{"compound": "CaLu2O4", "space_group": "Fd-3m", "system": "neutral Lu vacancy, 28-atom cell", "method": "DFT-r2SCAN", "net magnetic moment of the simulation cell (spin only) [μ_B]": 3, "highest spin moment of any atom [μ_B]": 0.449}
{"compound": "La2O6VZn", "space_group": "R-3", "system": "aluminum on the zinc site, 1/4 substitution", "method": "Hartree-Fock", "net magnetic moment of the simulation cell (spin only) [μ_B]": 5, "highest spin moment of any atom [μ_B]": 1.348}
{"compound": "Ba2PI", "space_group": "R-3m", "system": "neutral Ba vacancy, 28-atom cell", "method": "DFT (LDA)", "net magnetic moment of the simulation cell (spin only) [μ_B]": 2, "highest spin moment of any atom [μ_B]": 0.541}
{"compound": "cubic cesium manganese chloride", "system": "neutral vacant cesium site, supercell of 40 atoms", "method": "DFT-PBEsol", "remark": "doubtful", "net magnetic moment of the simulation cell (spin only) [μ_B]": 0.000, "highest spin moment of any atom [μ_B]": 4.236}
{"compound": "Be3S3SeZn", "space_group": "R3m", "system": "phosphorus on the selenium site, 1/4 substitution", "method": "DFT-PBEsol", "remark": "doubtful: the moment doesn't fit the electron count, so bands are partly filled on this k-mesh", "net magnetic moment of the simulation cell (spin only) [μ_B]": 0.556, "highest spin moment of any atom [μ_B]": 0.106}
{"compound": "Ni2GeO4", "space_group": "Fd-3m", "system": "V substituting for Ge, 1 in 4", "method": "SOGGA11", "net magnetic moment of the simulation cell (spin only) [μ_B]": 15, "highest spin moment of any atom [μ_B]": 1.555}
{"compound": "germanium dioxide", "space_group": "I-4", "system": "antimony on the germanium site, 1/12 substitution", "method": "rMS-RPBEl", "net magnetic moment of the simulation cell (spin only) [μ_B]": 1, "highest spin moment of any atom [μ_B]": 0.222}
{"compound": "Bi3NbO7", "space_group": "C2221", "system": "neutral vacant niobium site, supercell of 44 atoms", "method": "DFT-r2SCAN", "net magnetic moment of the simulation cell (spin only) [μ_B]": 1, "highest spin moment of any atom [μ_B]": 0.152}